First-principles data

We ran r2SCAN on BaV2P2 (space group I4/mmm) and found that its resistivity–mean free path product along the worst axis is 157 ×10⁻¹⁶ Ω m². We ran r2SCAN on Nb<sub>25</sub>Ba<sub>4</sub>O<sub>40</sub> (space group P2/m, #10) and found that its mean Ba Bader volume is 22.2 Å^3, its mean Nb Bader volume is 11.9 Å^3 and its mean O Bader volume is 12.7 Å^3. When La<sub>3</sub>CaSb<sub>4</sub> (space group Pm-3m, #221) is calculated with r2SCAN+rVV10, the average Ca Bader charge is 1.42 e, the average La Bader charge is 1.59 e and the average Sb Bader charge is -1.55 e. We ran HSE06 on Pd<sub>3</sub>FeO<sub>6</sub> (space group Cmmm, #65) and found that its calculated bandgap energy is 0.6 eV.